compound	symmetry	functional	magnetization M [μB/atom]
Si29Te	No. 82	r2SCAN	0.00
Ba4Ta6O13	No. 139	r2SCAN	0.00
TiReSi4	No. 123	r2SCAN	0.00
Rb2Li2SeS	P4mm	r2SCAN+rVV10	0.00